Calculated properties

We ran DFT (r2SCAN) on Ni2PtCoAl8 (space group No. 12) and found that its calculated VBM–CBM gap is 0.0 eV.
When wurtzite H4NF is calculated with DFT (PBEsol), the G_Hill is 6.01 GPa, the aggregate Young's modulus Y (VRH) is 17.03 GPa, the C11 is 43.03 GPa, the C12 is 31.22 GPa and the C13 is 28.55 GPa.
When AlWNb (space group No. 42) is calculated with DFT (r2SCAN), the bulk resistivity at room temperature is 31 μΩ cm.
When Hf2Ge (space group I4/mcm) (-2% biaxial strain in the (001) plane) is calculated with DFT (r2SCAN), the density of states within about 0.2 eV of the Fermi energy is 0.385 states/eV per atom and the ⟨σ∥⟩ (tension positive) is -6.619 GPa.
We ran r2SCAN+D3(BJ)+SOC on Zr2ZnN (space group Cmcm) and found that its volume per atom is 15 Å³/atom.
When Ta2NiAl3 (space group P63/mmc) (at 10 GPa) is calculated with DFT (r2SCAN), the bulk resistivity at room temperature is 14 μΩ cm.
We ran PET-OMat-S (machine-learned potential) on Pb4SSe2Te (space group No. 10) (ε_biax = +0.8% in the (001) plane) and found that its strain-induced change in total energy is 0.670 meV/atom and its ⟨σ∥⟩ (tension positive) is 0.434 GPa.
When Ca2HfZrSbP3 (space group Pm) (at 1 GPa) is calculated with DFT (PBEsol), the density of states within about 0.2 eV of the Fermi energy is 0.198 states/eV per atom.
We ran HISS on Pd2ScYMg (space group No. 119) and found that its density of states within about 0.2 eV of the Fermi energy is 0.574 states/eV per atom.
When Zr2TiHfO8 (space group C222) is calculated with hybrid DFT (HSE06), the calculated smallest direct gap is 4.621 eV.
When Si2Se3 (space group No. 166) (in the Ge2Se3 lattice) is calculated with DFT (LDA), the density of states within about 0.2 eV of the Fermi energy is 0.281 states/eV per atom.
We ran hybrid DFT (HSE06) on Sc2MnNbO7 (space group Cm) and found that its volume per atom is 13 Å³/atom.